Calculations on NaZnSb (P4/nmm) ((001) plane strained biaxially by -1.5%) with DFT-LDA yield a density of states within about 0.2 eV of the Fermi level of 0.112 states/eV per atom, an energy relative to the unstrained cell of 2.497 meV/atom and a mean in-plane stress, positive in tension of -1.275 GPa.

With r2SCAN+D3(BJ), we obtain for Ta2SiSeTe (P3m1) (-1% uniaxial strain along [1-100]) a density of states within about 0.2 eV of the Fermi level of 0.249 states/eV per atom, an energy relative to the unstrained cell of 0.968 meV/atom and a uniaxial stress, positive in tension of -1.458 GPa.

Calculations on 1T-TiTe2 (P-3m1) (under uniaxial strain of +0.5% in the [11-20] direction) with HISS yield a density of states within about 0.2 eV of the Fermi level of 0.238 states/eV per atom and a mean Fermi velocity of 4.509 10⁵ m/s.

With GW (G₀W₀@PBE), we obtain for D022 NbAl3 a density of states within about 0.2 eV of the Fermi level of 0.128 states/eV per atom.